With DFT-HSE06, we obtain for In on Ga's site next to Li on Ga's site in wurtzite GaN (P63mc) (charge -1, spin 1/2, about Cs symmetry, nucleus: Li with 4 N at 1.95 to 2.36 Å, part of the defect, 2.36 Å from the atom with the most spin) a ⁷Li principal hyperfine coupling constant of smallest magnitude of -1.45 MHz, a ⁷Li A-tensor eigenvalue with the second-largest absolute value of -9.43 MHz and an A(⁷Li) principal value (largest in magnitude) of -9.85 MHz.